First-principles data

1. Cd3In2Te6 (space group C2): r2SCAN+rVV10 electrons per atom (filled shells, Cd 4d) 10, band centre from the valence band top (filled shells, Cd 4d) -8.38 eV, electrons per atom (filled shells, In 5s) 1.1, band centre from the valence band top (filled shells, In 5s) -5.96 eV, electrons per atom (filled shells, In 5p) 1.8, electrons per atom (filled shells, Te 5s) 1.8
2. Sb4O5Br2 (space group P21/c): r2SCAN meta-GGA electrons per atom (filled shells, Br 4p) 5.5, band centre from the valence band top (filled shells, Br 4p) -1.64 eV
3. Ga2SbTe4Cl7 (space group P21/c): r2SCAN+rVV10 electrons per atom (filled shells, Ga 4s) 0.9, band centre from the valence band top (filled shells, Ga 4s) -9.40 eV, electrons per atom (filled shells, Ga 4p) 1.5, electrons per atom (filled shells, Sb 5s) 1.9, band centre from the valence band top (filled shells, Sb 5s) -8.62 eV, electrons per atom (filled shells, Sb 5p) 2.8
4. Al4Y2Sr6O15 (space group C2): r2SCAN meta-GGA electrons per atom (filled shells, Y 4d) 1.3, band centre from the valence band top (filled shells, Y 4d) -2.22 eV, electrons per atom (filled shells, Al 3p) 0.7, band centre from the valence band top (filled shells, Al 3p) -2.48 eV, electrons per atom (filled shells, O 2p) 5.2, band centre from the valence band top (filled shells, O 2p) -1.50 eV
5. K4Ca(CN2)3 (space group Im-3m): r2SCAN meta-GGA electrons per atom (filled shells, K 3p) 6.0, band centre from the valence band top (filled shells, K 3p) -12.60 eV, electrons per atom (filled shells, C 2p) 2.0, band centre from the valence band top (filled shells, C 2p) -4.36 eV, electrons per atom (filled shells, N 2p) 4.1, band centre from the valence band top (filled shells, N 2p) -2.67 eV
6. Ti2Mn2Ir2ZnAl (space group P-4m2): r2SCAN meta-GGA electrons per atom (filled shells, Zn 3d) 9.9, band centre from the Fermi level (filled shells, Zn 3d) -7.33 eV, electrons per atom (filled shells, Al 3p) 2.7, band centre from the Fermi level (filled shells, Al 3p) -3.64 eV
7. Mg2PbCl6 (space group P-31m): r2SCAN+rVV10 electrons per atom (filled shells, Pb 6s) 2.0, band centre from the valence band top (filled shells, Pb 6s) -5.77 eV, electrons per atom (filled shells, Pb 6p) 1.2, electrons per atom (filled shells, Cl 3p) 5.7, band centre from the valence band top (filled shells, Cl 3p) -1.84 eV
8. Ge2B2O5 (space group P1): r2SCAN meta-GGA electrons per atom (filled shells, Ge 4s) 1.6, band centre from the valence band top (filled shells, Ge 4s) -4.63 eV, electrons per atom (filled shells, Ge 4p) 1.2, band centre from the valence band top (filled shells, Ge 4p) -3.25 eV, electrons per atom (filled shells, B 2p) 1.1, band centre from the valence band top (filled shells, B 2p) -6.52 eV
9. RhRu5V2 (space group I4/mmm): r2SCAN meta-GGA electrons per atom (filled shells, V 3d) 3.8, band centre from the Fermi level (filled shells, V 3d) -2.10 eV, electrons per atom (filled shells, Ru 4d) 7.2, band centre from the Fermi level (filled shells, Ru 4d) -2.88 eV, electrons per atom (filled shells, Rh 4d) 8.2, band centre from the Fermi level (filled shells, Rh 4d) -3.26 eV
10. GaRhY (space group Pnma): r2SCAN meta-GGA electrons per atom (filled shells, Ga 4p) 2.2, band centre from the Fermi level (filled shells, Ga 4p) -2.72 eV
11. Ru5VZr2B2 (space group P4/mbm): r2SCAN meta-GGA electrons per atom (filled shells, Zr 4d) 2.9, band centre from the Fermi level (filled shells, Zr 4d) -2.72 eV, electrons per atom (filled shells, V 3d) 3.7, band centre from the Fermi level (filled shells, V 3d) -2.30 eV, electrons per atom (filled shells, Ru 4d) 7.3, band centre from the Fermi level (filled shells, Ru 4d) -2.75 eV
12. TlAs3O8 (space group P-3): r2SCAN meta-GGA electrons per atom (filled shells, As 4p) 1.2, band centre from the valence band top (filled shells, As 4p) -6.20 eV, electrons per atom (filled shells, O 2p) 4.9, band centre from the valence band top (filled shells, O 2p) -3.19 eV
13. MgSe2O6F2 (space group P-3): r2SCAN+rVV10 electrons per atom (filled shells, Se 4p) 1.4, band centre from the valence band top (filled shells, Se 4p) -5.10 eV, electrons per atom (filled shells, O 2p) 4.9, band centre from the valence band top (filled shells, O 2p) -1.78 eV, electrons per atom (filled shells, F 2p) 5.4, band centre from the valence band top (filled shells, F 2p) -3.63 eV
14. HfZnBa2Se5 (space group Cmc21): r2SCAN+rVV10 electrons per atom (filled shells, Ba 5p) 6.0, band centre from the valence band top (filled shells, Ba 5p) -12.36 eV, electrons per atom (filled shells, Zn 3d) 10, band centre from the valence band top (filled shells, Zn 3d) -6.32 eV, electrons per atom (filled shells, Hf 5d) 2.6, electrons per atom (filled shells, Se 4p) 5.1
15. C6H18Cl2N18NiO4 (space group P3): r2SCAN+rVV10 electrons per atom (filled shells, Ni 3d) 8.3, band centre from the valence band top (filled shells, Ni 3d) -1.48 eV, electrons per atom (filled shells, C 2p) 2.2, band centre from the valence band top (filled shells, C 2p) -6.35 eV, electrons per atom (filled shells, O 2p) 4.7, band centre from the valence band top (filled shells, O 2p) -4.20 eV
16. In3Cu8Y (space group R3m): r2SCAN meta-GGA electrons per atom (filled shells, Y 4d) 2.4, band centre from the Fermi level (filled shells, Y 4d) -2.84 eV, electrons per atom (filled shells, Cu 3d) 9.7, band centre from the Fermi level (filled shells, Cu 3d) -3.09 eV, electrons per atom (filled shells, In 5s) 1.2, band centre from the Fermi level (filled shells, In 5s) -5.91 eV
17. Ba2Al7Si (space group P-4m2): r2SCAN meta-GGA electrons per atom (filled shells, Ba 5p) 5.9, band centre from the Fermi level (filled shells, Ba 5p) -13.72 eV, electrons per atom (filled shells, Al 3p) 2.4, band centre from the Fermi level (filled shells, Al 3p) -3.06 eV, electrons per atom (filled shells, Si 3p) 2.9, band centre from the Fermi level (filled shells, Si 3p) -3.30 eV
18. CuRh3Y2Ge4 (space group P-4m2): r2SCAN meta-GGA electrons per atom (filled shells, Ge 4s) 1.4, band centre from the Fermi level (filled shells, Ge 4s) -9.31 eV, electrons per atom (filled shells, Ge 4p) 2.9, band centre from the Fermi level (filled shells, Ge 4p) -3.56 eV
19. Rh2PdHgO6 (space group Cmmm): r2SCAN meta-GGA electrons per atom (filled shells, O 2p) 4.9, band centre from the Fermi level (filled shells, O 2p) -4.06 eV
20. Ni2YLaSi4 (space group Amm2): r2SCAN meta-GGA electrons per atom (filled shells, Ni 3d) 8.9, band centre from the Fermi level (filled shells, Ni 3d) -2.51 eV, electrons per atom (filled shells, Si 3p) 2.9, band centre from the Fermi level (filled shells, Si 3p) -3.55 eV
21. PbSn3Br8 (space group R-3m): r2SCAN+rVV10 electrons per atom (filled shells, Br 4p) 5.3, band centre from the valence band top (filled shells, Br 4p) -2.34 eV
22. Sr4Cu3In (space group Pmm2): r2SCAN meta-GGA electrons per atom (filled shells, Cu 3d) 9.9, band centre from the Fermi level (filled shells, Cu 3d) -2.87 eV, electrons per atom (filled shells, In 5s) 1.7, band centre from the Fermi level (filled shells, In 5s) -5.44 eV, electrons per atom (filled shells, In 5p) 3.1, band centre from the Fermi level (filled shells, In 5p) -1.57 eV
23. Sr2PbNiO5 (space group Cmc21): r2SCAN+U electrons per atom (filled shells, Pb 6s) 1.0, band centre from the valence band top (filled shells, Pb 6s) -7.60 eV, electrons per atom (filled shells, Pb 6p) 0.9, band centre from the valence band top (filled shells, Pb 6p) -3.94 eV, electrons per atom (filled shells, Ni 3d) 8.2, band centre from the valence band top (filled shells, Ni 3d) -3.25 eV
24. YSi3 (space group Cmcm): r2SCAN meta-GGA electrons per atom (filled shells, Y 4d) 2.3, band centre from the Fermi level (filled shells, Y 4d) -2.58 eV, electrons per atom (filled shells, Si 3p) 2.7, band centre from the Fermi level (filled shells, Si 3p) -3.24 eV